DFT results

Crystal; Space group; Method; Bulk elastic modulus [GPa]
K2Zn3Sb3; P6_3/mcm; r2SCAN+rVV10; 24
Lu2CrO6; P2_1/m; r2SCAN+U; 84
NaLi3Mg6W10N20; Pmm2; r²SCAN; 233
Hf7Al3B20; P6/mmm; r²SCAN; 230
MnFeCo2; P4/nmm; r²SCAN; 165
Ta2WZn2; I4/mmm; r²SCAN; 166
Zr4ON3; Pm-3m; r²SCAN; 255
La5Sc3Ti3O18; P-1; r²SCAN; 172